Within HSE, C on O's site next to a vacancy of O in HfZrO4 [Pc] (polar orthorhombic phase, Hf and Zr in alternate (001) planes, charge +1, spin 1/2, on the O site with 2 Hf and 2 Zr at a mean 2.19 Å and the O site with 2 Hf and 2 Zr at a mean 2.19 Å, about C1 symmetry, nucleus: Zr with 6 O at 2.06 to 2.37 Å and 1 C at 2.45 Å, 2.45 Å from the atom with the most spin) (remark: this charge is never the stable one) is found to have a net f spin on the atom (in its PAW sphere) of 0.001 electrons.

Within HSE, substitutional Sb on the Al site (SbAl) in α-Al2O3 (charge -3, spin 1/2, about C1 symmetry, nucleus: Sb with 3 O at 2.12 to 2.34 Å, part of the defect and with the most spin) (remark: this charge is never the stable one) is found to have a net f spin on the atom (in its PAW sphere) of 0.002 electrons.

Substitutional C on the O site (CO) in m-O2Zr (charge -1, spin 1/2, on the O site with 4 Zr at a mean 2.21 Å, about C1 symmetry, nucleus: Zr with 6 O at 2.05 to 2.31 Å and 1 C at 2.28 Å, 2.28 Å from the atom with the most spin) was studied in HSE (remark: this charge is never the stable one), where its net f spin on the atom (in its PAW sphere) equals 0.002 electrons.